First-principles data

DFT-PBEsol gives ZrN (space group Fm-3m) (in compression along [100], other stresses relaxed) (remark: past the first instability in r2SCAN) a true compressive stress (at 26% compressive strain) of 346.0 GPa.

PBEsol ΔSCF on r²SCAN+rVV10 geometries gives a Cl atom (bonded to Al; accepting an H bond from O; one of 3 alike) of intact adsorbed AlCl3 on AlN(0001) with 75% OH and 25% H₂O on the top-layer Al sites (θ = 1.00 nm⁻²) (remark: not checked against measurements; the slab has an unscreened polarization field; the surface is metastable, as it has a lower form; a bond of the surface opens) a core-level Cl 2p3/2 binding-energy shift (relative to Cl bonded to Al in gaseous AlCl3) of -3.75 eV.

HISS gives substitutional indium (In_Si) near the interface in an amorphous SiO₂-on-InGaZnO₄ stack, both layers amorphous (0.3 Å into the amorphous SiO2 from interface 2, at a site bonded to 4 O, Fermi level at the VBM of amorphous InGaZnO4, against tetragonal In and Si) (remark: one site in one model; a hybrid's energy for a metal is a doubtful reference; not checked against measurements) a formation energy (charge +1) of 5.64 eV, a formation energy (charge 0) of 6.52 eV and a formation energy (charge -1) of 7.86 eV.

collision-limit rate theory on r²SCAN-D4//ωB97X-D3(BJ) predicts that the gas-phase ligand exchange ScCp2Cl + AlCl3 → ScCpCl2 + AlCpCl2 (remark: not checked against measurements; no saddle was found, and the real rate may be far lower; the pair may be trapped as a complex) has a log10 of an upper bound on the rate constant in cm³ molecule⁻¹ s⁻¹ (100 °C, high-pressure limit) of -14.7, a log10 of an upper bound on the rate constant in cm³ molecule⁻¹ s⁻¹ (200 °C, high-pressure limit) of -13.2, a log10 of an upper bound on the rate constant in cm³ molecule⁻¹ s⁻¹ (300 °C, high-pressure limit) of -12.3 and a log10 of an upper bound on the rate constant in cm³ molecule⁻¹ s⁻¹ (400 °C, high-pressure limit) of -11.6.

binary-encounter-Bethe (BEB) theory on G0W0 levels//ωB97X-D3(BJ) predicts that gaseous InF3(SMe2) (name: (dimethyl sulfide)trifluoroindium) (remark: this method missed its lab check) has a peak total electron-impact ionization cross section of 16.5 Å².

HISS gives missing O atom near the interface of an Al₂O₃ film on In₀.₅Ga₀.₅As(110) (4.2 Å into the amorphous Al2O3 from interface 2, the lower (110) face of In0.5Ga0.5As against Al2O3, at a site bonded to 3 Al) (remark: one site in one model; one charge is only metastable; includes a wider rearrangement of the stack; a lower structure may be missing; the same calculation in HSE06 missed its lab check) a transition level above valence band of In0.5Ga0.5As (+2/+1) of 1.17 eV.

HSEsol predicts that the F–vacancy complex (F_O–V_La) in rhombohedral perovskite LaAlO₃ (lowest formation energy configuration for each q) (remark: not checked against measurements) has a transition level above valence band (-1/-2) of 0.57 eV.

DFT-r2SCAN predicts that the recoil ejection of H2O from the surface of rearranged form of amorphous InGaZnO4 with OH, then modified (added HCl: 5.2 per nm²) (kick along the outward normal to the group H2O as a whole, which has no covalent bonds to the surface and whose O lies 1.08 Å below the highest atom, 1.16 nm² cell at 0 K) (remark: not checked against measurements; a learned potential made the glass) has a frozen-atom removal energy (to take neutral H2O far away with every atom frozen) of 1.20 eV.

optB88-vdW//rev-vdW-DF2 predicts that the elementary step HCOOH* + * → HCOO* + H* on Pt(111) (remark: not checked against measurements) has a reaction energy (each species adsorbed separately) of -0.06 eV.

binary-encounter-Bethe (BEB) theory on Hartree-Fock orbitals with an ωB97M-V threshold gives gaseous Pt(CO)3(CNMe) (name: tricarbonyl(methyl isocyanide)platinum) (remark: not checked against measurements) a peak total electron-impact ionization cross section of 19.4 Å² and an electron energy at the peak of the ionization cross section of 87 eV.

DFT-HSE06 gives interstitial H in the near-interface region of the Al₂O₃/Al₀.₂₅Ga₀.₇₅N(0001) system (0.9 Å from interface 2 toward the Al₀.₂₅Ga₀.₇₅N bulk, N-polar Al₀.₂₅Ga₀.₇₅N(0001̄) in contact with Al₂O₃, +1 charge state bonded to 1 N, -1 charge state bonded to 2 Al) (remark: one site in one model; one charge is only metastable; the H stays a proton, with its electrons on the stack's own atoms; this method missed its lab check) a transition level above valence band of Al0.25Ga0.75N (+1/0) of 4.72 eV, a transition level below conduction band of Al0.25Ga0.75N (+1/0) of -1.01 eV, a transition level above valence band of amorphous Al2O3 (+1/0) of 5.75 eV and a transition level below conduction band of amorphous Al2O3 (+1/0) of -0.31 eV.

DFT-r2SCAN predicts that an In atom (bonded to 6 O; 3.18 Å from the defect) at an O vacancy holding two H (charge 0; as two H on metals; the missing O was bonded to 4 In; nearest metals In at 1.9 Å, In at 2.1 Å, In at 2.4 Å, In at 2.6 Å and In at 3.4 Å) in amorphous In-Zn-O with In:Zn = 2:1 (remark: not checked against measurements; a learned potential made the glass; with the core hole its sign may differ) has an initial-state In 1s binding-energy shift (relative to its element's mean in the defect-free film) of 0.12 eV and an initial-state In 1s binding-energy shift (relative to the same atom without the defect) of -0.11 eV.

DD-RSH-CAM gives interstitial Ag (Agᵢ) in ordered Hf₀.₅Zr₀.₅O₂ (space group P1̄, #2) (atomically ordered alloy) (remark: a lower state may be missing; the carriers may be the host's own; this method missed its lab check on levels) a zero phonon line (electron capture at charge +2) of 4.36 eV, a relaxation energy (electron capture at charge +2) of 1.53 eV, a mean phonon energy (electron capture at charge +2) of 63 meV, a classical barrier to nonradiative capture (electron capture at charge +2) of 1.31 eV, an emission peak if radiative (electron capture at charge +2) of 2.83 eV and an emission width at 300 K (electron capture at charge +2) of 0.80 eV.

rev-vdW-DF2 gives an AbC AbC-stacked parallel bilayer of CdI₂-structured ZnBr₂ on SnS₂ (stacking written from the bottom layer up, anion sites capitalized, lattice mismatch fully accommodated by strain) (remark: not checked against measurements) an electrostatic potential step (vacuum above minus below) of 137.1 mV, an interlayer shear mode of rigid layers of 16.5 cm-1 and an interlayer breathing mode of rigid layers of 30.3 cm-1.

r²SCAN on r²SCAN+rVV10 geometries gives a C atom (in C2H6N; bonded to 3 H and N; C-N 1.45 Å) of the adsorbed product of the step Hf(NMe2)3* → Hf(NMe2)2* + NMe2* (earlier: Hf(NMe2)4 dissociates at its bond to NMe2) on bare TiN(100) surface (θ = 0.86 nm⁻²) (remark: the program warned about the relaxation's electronic state; the product may have lower forms; the hole is probably overscreened in this small cell) a Bader charge of C (with the core hole, counting its charge) of -0.76 e and an adsorbate's gain of Bader electrons with the core hole (which overstates the charge transfer) of 0.68.

HSE06 on r²SCAN geometries predicts that a Zn atom (bonded to 5 O at 1.97 to 2.34 Å) in amorphous Ga-Zn-O with Ga:Zn = 1:2 (melt-quench model no. 4, without defects) (remark: such values missed their lab check; a learned potential made the glass) has a quadrupole coupling C_Q of ⁶⁷Zn of 11.6 MHz.

PBEsol on r²SCAN geometries predicts that one impact of a neutral 25 eV Kr atom on (2×1)-reconstructed Si₀.₅Ge₀.₅(100) surface with every dimer atom capped by a single Cl (0° incidence (along the normal), aimed 0.1 Å from the top Si atom, passing an Cl 1.9 Å above the top at 0.64 Å and an Si at the top at 0.10 Å, slab temperature 0 K) (remark: not checked against measurements; one trajectory, not a mean) has a lasting energy change (of the relaxed slab and whatever left it, at rest, over the untouched slab and the free projectile) of 4.49 eV.

r²SCAN+rVV10 + harmonic transition-state theory on rescaled rev-vdW-DF2 geometries and vibrations predicts that in-diffusion of N at Si/Ti-terminated C54-TiSi₂(131) (axes a < b < c, the most weakly bound atom of an adsorbed layer of 5.4 N atoms/nm² (4 per cell), with the others left on the surface, from its most stable site on the surface to that up to 2.15 Å deep) (remark: not checked against measurements; a lower route may have been missed) has a log10 of the rate constant in s⁻¹ (200 °C) of 1.4, a log10 of the rate constant in s⁻¹ (300 °C) of 3.4 and a log10 of the rate constant in s⁻¹ (400 °C) of 4.9.

PBEsol ΔSCF on HSE06+D3(BJ) geometries gives an O atom (bonded to 2 Hf at 1.97 to 1.98 Å with an angle of 102°; 0.0 Å from the defect's centre; 1.2 Å into the amorphous HfO2 from the interface) at an O dangling bond (backed by two Hf) (charge -1; 1.2 Å into the amorphous HfO2 from the interface) in a stack of a-HfO₂-coated MoS₂ monolayer (remark: atoms' shifts narrowly missed their lab check; one small model of the interface) a core-level O 1s binding-energy shift (relative to the same atom without the defect) of -2.42 eV, an initial-state part of the O 1s shift (relative to the same atom without the defect) of -1.63 eV and a final-state (screening) part of the O 1s shift (relative to the same atom without the defect) of -0.79 eV.

DFT-HSE06 predicts that a Tc-on-Ti substitution (Tc_Ti) in tetragonal SrTiO₃ (space group I4/mcm, #140) (charge 0, spin 3/2, about C1 symmetry, nucleus: O with 2 Ti at 1.90 to 2.01 Å and 2 Sr at 2.67 to 2.70 Å, 4.3 Å from the atom with the most spin, mean of 4 alike) (remark: some of the distortion may be the host's own) has a principal ¹⁷O hyperfine value (smallest in size) of 0.14 MHz, a principal ¹⁷O hyperfine value (middle in size) of 0.15 MHz, a principal ¹⁷O hyperfine value (largest in size) of -0.84 MHz and a core-polarization part of the isotropic ¹⁷O hyperfine coupling of 0.16 MHz.

DFT-r2SCAN gives an O atom (bonded to 1 Ga and 2 Zn; 2.75 Å from the defect) at an O vacancy holding one H (charge +1; as H on metal; the missing O was bonded to 1 Ga and 3 Zn; nearest metals Ga at 1.7 Å, Zn at 2.0 Å, Zn at 2.3 Å, Zn at 2.4 Å and Zn at 3.4 Å) in amorphous Ga-Zn-O with Ga:Zn = 1:5 (remark: not checked against measurements; a learned potential made the glass; without the cell's charged background, about 0.2 eV higher per unit of positive charge; with the core hole its sign may differ) an initial-state O 1s binding-energy shift (relative to its element's mean in the defect-free film) of 0.01 eV and an initial-state O 1s binding-energy shift (relative to the same atom without the defect) of 0.21 eV.

rev-vdW-DF2//r²SCAN+rVV10 gives the reaction Si-H* + VO(OiPr)3 → Si-VO(OiPr)2* + iPrOH (ligand exchange on a hydrogen-ended surface) on Si(100)-(2×1), with one H on each dimer atom (1.18 nm² cell) (remark: not checked against measurements; crowded by its periodic images) an activation barrier (from the adsorbed state) of 1.49 eV, a transition-state energy (relative to the separated reactants) of 0.80 eV, a reverse barrier (from the adsorbed products) of 0.44 eV and an overall barrier (largest rise from any state to a later one, desorption included) of 1.49 eV.

DFT-r2SCAN gives W on In's site next to interstitial O in bixbyite In2O3 (space group Ia-3) (charge +1, C1 symmetry, local vibrational mode: the 2nd highest of 5) (remark: its lab check passed, but had no case like this) a harmonic wavenumber of 735 cm-1, a harmonic wavenumber (¹⁸O in place of ¹⁶O at the defect's O) of 725 cm-1 and a harmonic wavenumber (¹⁸O in place of ¹⁶O at an O 2.39 Å from the defect's O) of 718 cm-1.

HSE06-D3(BJ)//r²SCAN+rVV10 with a CCSD(T) cluster correction gives the etch step (*C)3Si• + CH2F2(g) → (*C)3SiF + CH2F(g) (the dangling bond taking F from CH2F2) on 4H-SiC(0001), with one H on each top Si atom (0.98 nm² cell) (remark: not checked against measurements; on the hexagonally stacked one of this polytype's two terraces) an adsorption energy before reaction (negative if bound) of -0.14 eV, a reaction energy (from the separated reactants to the separated products) of -1.54 eV, a reaction energy (from the separated reactants to the adsorbed products, before desorption) of -1.70 eV and a desorption energy of the gaseous product of 0.15 eV.